DFT results

Crystal	Space group	System	Method	Calculated band gap Eg [eV]
Ag2GaAlS4	C2	-	HSEsol	2.41
CoAg	P4/nmm	-	WC	0.00
K2Li3GaO4	P2_1/c	-	HSE06@PBE	5.10
Cd3HgS3Se	Pm	+3% uniaxial strain along [001], other dimensions held	B3PW91	1.49